## cobalt disilicide (CoSi2) (Fm-3m), fluorite-type structure, in tension along [110], other stresses relaxed
r2SCAN results
distance between the Co-Si neighbours that the load stretches most (at 12.5% tensile strain): 2.440 Å

## dissociative attachment process e + CF3CH2 → H⁻ + CF3CH in the gas phase, parent molecule: 2,2,2-trifluoroethyl radical
ωB97M-V//ωB97X-D3(BJ) results
remark: not checked against measurements
thermochemical threshold energy at 0 K: 4.04 eV

## gas-phase ion-pair formation e⁻ + iBu → iPr⁺ + CH2⁻ + e⁻, parent molecule: isobutyl radical
CCSD(T)//ωB97X-D3(BJ) results
remark: not checked against measurements
thermochemical threshold energy at 0 K: 10.87 eV

## amorphous oxide with a metal composition of In:Ga:Zn = 1:4:1, Ga atom (neighbours O at 1.85, 1.86, 1.86 and 2.00 Å; nearest metal In at 3.15 Å; 2.04 Å from the defect) at an O vacancy (charge +1; the missing O was bonded to 3 Ga; nearest metals Ga at 1.8 Å, Ga at 2.0 Å, Ga at 2.2 Å, Zn at 2.9 Å and Ga at 2.9 Å)
HSE06 on r²SCAN geometries results
remark: not checked against measurements; a learned potential made the glass; it may ionize in a larger cell; this method's Ga and In couplings were 30 to 70% too small in two measured radicals; the isotropic part lacks core polarization; this form is never the stable one in HSE06
isotropic ⁶⁹Ga hyperfine coupling: 153 MHz
principal ⁶⁹Ga hyperfine value (smallest in size): 149 MHz
principal ⁶⁹Ga hyperfine value (middle in size): 149 MHz
principal ⁶⁹Ga hyperfine value (largest in size): 160 MHz

## a-InZnO (In:Zn = 1:3), In atom (bonded to 6 O; 2.81 Å from the defect) at interstitial H (charge +1; as a hydroxyl; nearest metals Zn at 2.1 Å, Zn at 2.4 Å, In at 2.6 Å, In at 2.7 Å and Zn at 2.7 Å)
LAK on r²SCAN geometries results
remark: such values missed their lab check, which had only other elements; a learned potential made the glass; includes a lasting rearrangement of the glass
quadrupole coupling C_Q of ¹¹⁵In: -209 MHz

## amorphous TiO2 with 4.1 OH per nm², reaction O-H* + MoO2Cl2 → O-MoO2Cl* + HCl at a full inhibitor layer of butanethiol (bound by BuSH + OH* → C4H9S* + H2O; 2.7 per nm²), less one molecule per cell,, 1.46 nm² cell, gas at 10 Pa
transition-state theory on optB88-vdW//r²SCAN+rVV10 results
remark: not checked against measurements; one patch of a glass that a learned potential made; with estimated vibrations
log10 of the net rate per site in s⁻¹, ignoring competing reactions (250 °C): 2.0
log10 of the net rate per site in s⁻¹, ignoring competing reactions (400 °C): 1.7
log10 of the net rate per site in s⁻¹, ignoring competing reactions (550 °C): 1.3

## densified a-SiO2, reaction Si-O + HF → Si-F + H-O of one molecule with one Si-O bond, at one 1.65 Å bond picked for a low transition state, with the attacked Si bonded to 4 O, and the leaving O to 2 Si at an angle of 123° to the bond
PBE0-D3(BJ) on r²SCAN+rVV10 geometries results
remark: the same calculation in r2SCAN+rVV10 missed its lab check on reaction energies; the glass is a bond-switching model
reaction energy (from the free gas and the empty glass, negative if favourable): -1.13 eV

## freestanding (11-20)-oriented film of wurtzite ZnO (P63mc, 10 cation layers thick), at +2% biaxial strain, bare
r²SCAN+rVV10 results
remark: not checked against measurements; the k-mesh can miss a band edge
electron affinity (from the bulk band edge, mean of both faces): 5.16 eV